DFT results

Nb3In6Si (C2/m)
functional: r²SCAN
net magnetic moment μ: 0.00 μB per atom

Mg3O5Se (P-1)
functional: r²SCAN+rVV10
net magnetic moment μ: 0.00 μB per atom

AtCrPo (P21/m)
functional: r²SCAN+rVV10
net magnetic moment μ: 0.00 μB per atom

AlBiNi2O6 (P21/c)
functional: r²SCAN+U+rVV10
net magnetic moment μ: 0.20 μB per atom

Al2BaS5Zn (Pna21)
functional: r²SCAN
net magnetic moment μ: 0.00 μB per atom

CeRu2Sm2 (C2/c)
functional: r²SCAN
remark: 4f moments left out
net magnetic moment μ: 0.00 μB per atom

Al2Mg2O5 (P2/m)
functional: r²SCAN
net magnetic moment μ: 0.00 μB per atom

Cu2RuO4 (P-3m1)
functional: r²SCAN
net magnetic moment μ: 0.15 μB per atom

HfNb2O7 (C2/c)
functional: r²SCAN+rVV10
net magnetic moment μ: 0.00 μB per atom

Bi2Ge2Mg (Pm)
functional: r²SCAN+rVV10
net magnetic moment μ: 0.00 μB per atom

delafossite-type CuN2Ta
functional: B3LYP
net magnetic moment μ: 0.00 μB per atom

MnRh3Sb4 (Aem2)
functional: r²SCAN+rVV10
net magnetic moment μ: 0.00 μB per atom

Al2AuCr (Cmmm)
functional: r²SCAN
net magnetic moment μ: 0.00 μB per atom

Fe3MnO10P2 (C2)
functional: r²SCAN+U
net magnetic moment μ: 0.00 μB per atom

Ga2Sn2O3 (C2/m)
functional: r²SCAN+rVV10
net magnetic moment μ: 0.00 μB per atom

GeMgO3 (P63/mmc)
functional: r²SCAN
net magnetic moment μ: 0.00 μB per atom

RbAuBr3 (C2/m)
functional: r²SCAN+rVV10
net magnetic moment μ: 0.00 μB per atom

NiGeRuO5 (Cc)
functional: r²SCAN+U
net magnetic moment μ: 0.00 μB per atom

N4Ti3W (Pm-3m)
functional: r²SCAN
net magnetic moment μ: 0.00 μB per atom

C14 Laves phase Fe2Ti (P63/mmc)
functional: r²SCAN
net magnetic moment μ: 1.14 μB per atom

CuFeMgO3 (P21/m)
functional: r²SCAN+U
net magnetic moment μ: 0.00 μB per atom

Fe6SbSr (P-1)
functional: r²SCAN
remark: the magnetic order is undecided
net magnetic moment μ: 2.00 μB per atom

FeSi2 (Fm-3m)
functional: r²SCAN
net magnetic moment μ: 0.00 μB per atom

Ca3IrO6 (P21/c)
functional: r²SCAN
net magnetic moment μ: 0.00 μB per atom

HfSe3Ti (P-31c)
functional: r²SCAN+rVV10
net magnetic moment μ: 0.00 μB per atom

MoN12 (R-3)
functional: r²SCAN
net magnetic moment μ: 0.00 μB per atom

Hg2OS (P21/c)
functional: r²SCAN+rVV10
net magnetic moment μ: 0.00 μB per atom

As3Ba2TeV4 (P4/mmm)
functional: r²SCAN
net magnetic moment μ: 0.00 μB per atom

BaCuFeO3 (Ima2)
functional: r²SCAN+U
net magnetic moment μ: 0.00 μB per atom

BNi (P63/mmc)
functional: r²SCAN
net magnetic moment μ: 0.00 μB per atom

Al3Rb3Si20 (Pm-3n)
functional: LAK
net magnetic moment μ: 0.00 μB per atom

Na2O7Se2 (C2/c)
functional: HSE06
net magnetic moment μ: 0.00 μB per atom